HSE06 on r²SCAN geometries predicts that an O atom (neighbours Ga at 1.85 Å (which has 4 O), In at 2.19 Å (6 O), In at 2.22 Å (4 O); 3.24 Å from the defect) at an O vacancy (charge 0; the missing O was bonded to 3 In and 1 Zn; nearest metals In at 1.9 Å, Zn at 1.9 Å, In at 2.1 Å, In at 3.2 Å and Zn at 3.5 Å) in amorphous In-Ga-Zn oxide (In:Ga:Zn = 3:2:1) (remark: such values missed their lab check; a learned potential made the glass; it may ionize in a larger cell) has a quadrupole coupling C_Q of ¹⁷O of 4.98 MHz and a field-gradient asymmetry η of 0.68.
rev-vdW-DF2 on r²SCAN+rVV10 geometries predicts that the reaction Al-O + HBr → Al-Br + H-O of one molecule with one Al-O bond in Al<sub>3</sub>O<sub>3</sub>N in non-crystalline form (attack at Al bearing 2 O and 2 N, one 1.76 Å bond chosen as representative, leaving O attached to 3 Al with its other bonds 93° and 137° from it) (remark: not checked against measurements; a learned potential made the glass; other bonds change too; the search is unsure in glasses with a metal) has an energy of the molecule beside the bond before it reacts (relative to the free gas and the empty glass) of 4.44 eV.
optB88-vdW//rev-vdW-DF2 gives AlI3 adsorbed on Al-terminated Al3Ta(110) precovered with 15.1 F per nm² (1.4 nm² cell) (remark: the same calculation in rev-vdW-DF2 missed its lab check on clean surfaces; the surface itself rearranges; the layer rearranges into a lower form than its reference; it may split as it lands; the layer has a lower arrangement that the search missed; the search may have missed a lower arrangement of the layer; may include a further rebuilding of the surface; it binds differently on the clean surface) a change in adsorption energy from the clean surface (positive if weaker) of 1.80 eV.
HSE06 on r²SCAN geometries gives diamond (space group Fd-3m) doped with 0.781 at.% substitutional antimony on carbon sites (1.4×10²¹ atoms/cm³) (neutral dopants in a periodic supercell, undoped r2SCAN lattice parameters, without SOC) (remark: this method missed its lab check) a Fermi level above the valence band edge of 5.321 eV.
r²SCAN predicts that an O atom (bonded to 3 Ga; 3.77 Å from the defect) at interstitial H (charge -1; as a hydroxyl; nearest metals Ga at 2.4 Å, Ga at 2.6 Å, Zn at 2.6 Å, Ga at 2.7 Å and Zn at 2.9 Å) in amorphous GaZnO_x (Ga/Zn = 5/1) (remark: such values missed their lab check; a learned potential made the glass; metals trap two of the electrons; includes a lasting rearrangement of the glass) has a quadrupole coupling C_Q of ¹⁷O of 6.16 MHz and a field-gradient asymmetry η of 0.09.
CCSD(T)//ωB97X-D3(BJ) predicts that the gas-phase dissociative ionization e⁻ + GeCl2(OiPr) → GeCl2⁺ + OiPr + 2 e⁻ (remark: not checked against measurements) has a thermochemical threshold energy at 0 K of 12.04 eV.
rev-vdW-DF2 gives the reaction Al(C2H5)* → Al* + C2H5* on Al/Cu-terminated θ-CuAl2(101) a Al-C distance in the transition state (breaking bond) of 2.34 Å, a magnitude of the transition state's imaginary frequency (rigid slab) of 84 cm-1, a net Bader charge on the adsorbate in the transition state of -0.32 e and a zero-point correction to the forward barrier of -0.04 eV.
HSE gives a Ga substitutional on Zr (Ga<sub>Zr</sub>) in monoclinic ZrO<sub>2</sub> (charge +2, spin 3/2, about C1 symmetry, nucleus: O with 3 Zr at 2.18 to 2.24 Å, 2.62 Å from the atom with the most spin) (remark: a lower, rearranged state exists) a principal ¹⁷O hyperfine value (smallest in size) of 24.4 MHz, a principal ¹⁷O hyperfine value (middle in size) of 24.9 MHz, a principal ¹⁷O hyperfine value (largest in size) of -97.2 MHz and a core-polarization part of the isotropic ¹⁷O hyperfine coupling of 34.8 MHz.
GGA-PBEsol predicts that the band of the O-H stretch of hydrogen-bonded OH bonded to Hf and two La (one mode per cell) at the reacting site after the step O-HfCl3* + H2O → O-HfCl2(OH)* + HCl (earlier: HfCl4 binds at O-H and loses Cl as HCl) on hydroxylated h-La<sub>2</sub>O<sub>3</sub>(0001) (10.0 OH nm⁻²) (cell area 1.2 nm²) (remark: one of several forms of this termination; the product may have lower forms) has a mean length of the stretching bonds of 1.011 Å.
LDA gives a 6-layer stack of BN in Ab Bc Ab Ca Bc Ca stacking (stacking notation starts at the bottom, capitals mark anions) (remark: not checked against measurements) a valence band maximum relative to the vacuum above of -6.033 eV and a conduction band minimum relative to the vacuum above of -2.131 eV.
optB86b-vdW predicts that ZrSSe on SnS<sub>2</sub> with the S plane at the interface (S-Zr-Se upward), AbC BcA stacking (atomic planes listed from the bottom, A/B/C for anions, layers strained to share one in-plane unit cell) (remark: not checked against measurements) has an electrostatic potential step (vacuum above minus below) of 59.4 mV, an interlayer shear mode of rigid layers of 13.7 cm-1 and an interlayer breathing mode of rigid layers of 33.4 cm-1.
RPBE on rescaled r²SCAN geometries gives an extra O atom in amorphous Ti38B25N37 (mean over cells, without zero-point energy) (remark: not checked against measurements; a cell of the glass isn't fully settled; the settled glass's own saddles weren't calculated, which makes the barrier unsure; a most stable site has a host atom moved to another place, and a lower one may have been missed; a site's energy may be too low, if the glass itself settled; for H in metallic glasses such barriers are mostly above the measured ones; a learned potential made the glass) an activation energy of diffusion of 3.12 eV.
r²SCAN+rVV10 predicts that polar orthorhombic (Pca21) HfO2 with Y on 6.25% of the cation sites and Nb on 6.25% of the cation sites ((001) film at 0% biaxial strain, one quasi-random Hf28Y2Nb2O64 cell) has a mean Bader charge of O of -1.35 e.
LAK on r²SCAN geometries gives an H atom (neighbours Zn at 1.62 Å (which has 3 O), In at 2.00 Å (5 O); nearest O at 2.62 and 2.86 Å) at an O vacancy holding one H (charge 0; as H on metal; the missing O was bonded to 2 In and 2 Zn; nearest metals Zn at 1.8 Å, In at 2.1 Å, Zn at 2.5 Å, In at 2.5 Å and Zn at 3.7 Å) in amorphous In-Ga-Zn oxide (In:Ga:Zn = 3:1:1) (remark: not checked against measurements; a learned potential made the glass; it may ionize in a larger cell; this form is never the stable one in HSE06) an isotropic ¹H hyperfine coupling of 24.6 MHz, a principal ¹H hyperfine value (smallest in size) of 22.4 MHz, a principal ¹H hyperfine value (middle in size) of 22.9 MHz and a principal ¹H hyperfine value (largest in size) of 28.5 MHz.
B3LYP-D4/C-PCM predicts that the second saddle point along the aqueous acid-hydrolysis pathway for Ge-O bond scission in Ge(OH)-OGeOH by H<sub>3</sub>O⁺ (GeO cluster model) (3 further explicit waters, etchant at 1 mol/L, associative path; at this point: H transfer) has a Ge-O distance (bond to the leaving group) of 1.922 Å and a magnitude of the imaginary frequency of 598 cm-1.
r²SCAN+rVV10 gives Mg/Ta co-doped rocksalt GaN with 8.33% Mg and 4.17% Ta on the cation sites (fully relaxed Ga<sub>42</sub>Mg<sub>4</sub>Ta<sub>2</sub>N<sub>48</sub> supercell, one special quasi-random structure) (remark: this method missed its lab check) an energy relative to the wurtzite phase of 712.8 meV per formula unit.